First-principles data

We ran HSE06 (relaxed in HSE06) on a-In-Ga-O (In:Ga = 1:1) containing an H_i defect (simulation cell of 180 atoms, sample ID 4, Fermi level at the conduction band bottom, energies vs. ½H₂) (remark: a learned potential made the glass; not checked against measurements; includes a lasting rearrangement of the glass) and found that its formation energy at the most stable site (charge -1, as a hydroxyl beside two trapped electrons) is -0.65 eV.
When interstitial H in amorphous In-Ga oxide (In:Ga = 1:5) (180-atom sample no. 6, Fermi level at the conduction band minimum, against ½H2) is calculated with HSE (remark: a learned potential made the glass; not checked against measurements), the formation energy at the most stable site (charge +1) is -0.76 eV and the formation energy at the most stable site (charge -1, counting only the hydride at -1) is 0.62 eV.
When low-density a-InGaZnO₄ (5.53 g/cm³) with interstitial H (simulation cell of 168 atoms, sample ID 1, Fermi level at the conduction band bottom, energies vs. ½H₂) is calculated with DD-PBE0 (remark: a learned potential made the glass; not checked against measurements; includes a lasting rearrangement of the glass), the formation energy at the most stable site (charge -1, as a hydroxyl beside two trapped electrons) is -0.58 eV.
We ran HISS on a-In-Zn-O (In:Zn = 1:3) containing an H_i defect (simulation cell of 153 atoms, sample ID 2, Fermi level at the conduction band bottom, energies vs. ½H₂) (remark: a learned potential made the glass; not checked against measurements) and found that its formation energy at the most stable site (charge +1) is -1.12 eV and its formation energy at the most stable site (charge -1, counting only the hydride at -1) is 0.55 eV.
We ran HISS on O-site vacancy in amorphous quaternary In–Ga–Zn–O, In:Ga:Zn = 1:4:1 (simulation cell of 174 atoms, sample ID 3, Fermi level at the conduction band bottom, energies vs. ½O₂) (remark: a learned potential made the glass; not checked against measurements) and found that its formation energy at the most stable site (charge +2) is 3.94 eV and its formation energy at the most stable site (charge 0) is 3.06 eV.
We ran HISS on H_i in a-In-Ga-Zn-O (In:Ga:Zn = 1:2:1) (simulation cell of 171 atoms, sample ID 4, Fermi level at the conduction band bottom, energies vs. ½H₂) (remark: a learned potential made the glass; not checked against measurements) and found that its formation energy at the most stable site (charge +1) is -0.65 eV and its formation energy at the most stable site (charge -1, counting only the hydride at -1) is 0.38 eV.
When O-site vacancy in amorphous quaternary In–Ga–Zn–O, In:Ga:Zn = 1:3:6 (sample average, EF set to the CBM, μ = ½E(O₂)) is calculated with HISS (remark: a learned potential made the glass; not checked against measurements), the formation energy at the most stable site (charge +2) is 3.48 eV and the formation energy at the most stable site (charge 0) is 2.86 eV.
When a-In-Zn-O (In:Zn = 5:1) containing an H_i defect (simulation cell of 174 atoms, sample ID 6, Fermi level at the conduction band bottom, energies vs. ½H₂) is calculated with HSE06 (relaxed in HSE06) (remark: a learned potential made the glass; not checked against measurements; includes a lasting rearrangement of the glass), the formation energy at the most stable site (charge -1, as a hydroxyl beside two trapped electrons) is 0.67 eV.
When H_i in a-In-Ga-Zn-O (In:Ga:Zn = 2:3:1) (simulation cell of 174 atoms, sample ID 1, Fermi level at the conduction band bottom, energies vs. ½H₂) is calculated with HSE (remark: a learned potential made the glass; not checked against measurements), the formation energy at the most stable site (charge +1) is -0.84 eV and the formation energy at the most stable site (charge -1, counting only the hydride at -1) is 0.91 eV.
When a-In-Ga-O (In:Ga = 2:1) containing an H_i defect (simulation cell of 180 atoms, sample ID 6, Fermi level at the conduction band bottom, energies vs. ½H₂) is calculated with DD-PBE0 (remark: a learned potential made the glass; not checked against measurements), the formation energy at the most stable site (charge +1) is -0.93 eV, the formation energy at the most stable site (charge -1, counting only the hydride at -1) is 0.48 eV and the formation energy at the most stable site (charge -1, as a hydroxyl beside two trapped electrons) is -0.54 eV.
We ran HSE06 (relaxed in HSE06) on interstitial H in amorphous In-Ga-Zn oxide (In:Ga:Zn = 4:1:1) (174-atom sample no. 3, Fermi level at the conduction band minimum, against ½H2) (remark: a learned potential made the glass; not checked against measurements) and found that its formation energy at the most stable site (charge +1) is -1.13 eV, its formation energy at the most stable site (charge -1, counting only the hydride at -1) is 0.60 eV and its formation energy at the most stable site (charge -1, as a hydroxyl beside two trapped electrons) is 0.27 eV.
We ran HSE06 (relaxed in HSE06) on O-site vacancy in amorphous quaternary In–Ga–Zn–O, In:Ga:Zn = 3:2:1 (simulation cell of 174 atoms, sample ID 2, Fermi level at the conduction band bottom, energies vs. ½O₂) (remark: a learned potential made the glass; not checked against measurements; corrected for the glass's own relaxation) and found that its formation energy at the most stable site (charge +2) is 1.67 eV.
We ran HSE06 (relaxed in HSE06) on amorphous Ga₂O₃ containing an H_i defect (simulation cell of 180 atoms, sample ID 8, Fermi level at the conduction band bottom, energies vs. ½H₂) (remark: a learned potential made the glass; not checked against measurements) and found that its formation energy at the most stable site (charge +1) is 0.02 eV and its formation energy at the most stable site (charge -1, counting only the hydride at -1) is 0.20 eV.
We ran DD-PBE0 on a-In-Ga-O (In:Ga = 1:2) containing an H_i defect (simulation cell of 180 atoms, sample ID 2, Fermi level at the conduction band bottom, energies vs. ½H₂) (remark: a learned potential made the glass; not checked against measurements) and found that its formation energy at the most stable site (charge +1) is -0.36 eV, its formation energy at the most stable site (charge -1, counting only the hydride at -1) is 0.32 eV and its formation energy at the most stable site (charge -1, as a hydroxyl beside two trapped electrons) is -0.59 eV.
When oxygen vacancy in amorphous In₂O₃ (simulation cell of 180 atoms, sample ID 7, Fermi level at the conduction band bottom, energies vs. ½O₂) is calculated with HSE (remark: a learned potential made the glass; not checked against measurements), the formation energy at the most stable site (charge +2) is 1.08 eV and the formation energy at the most stable site (charge 0) is 1.88 eV.
We ran DD-PBE0 on O-site vacancy in amorphous quaternary In–Ga–Zn–O, In:Ga:Zn = 3:1:1 (simulation cell of 168 atoms, sample ID 2, Fermi level at the conduction band bottom, energies vs. ½O₂) (remark: a learned potential made the glass; not checked against measurements) and found that its formation energy at the most stable site (charge +2) is 1.59 eV and its formation energy at the most stable site (charge 0) is 2.62 eV.